DFT results

Q: What does HSE give for a thin (100)-oriented layer of SrPdZnSn₂ (ca. 9 Å thick, in the ordered crystal's own setting)?
A: The calculated Eg is 0.00 eV.